We ran LDA on barium hexafluoroplumbate (R-3m) and found that its calculated energy band gap is 3.22 eV.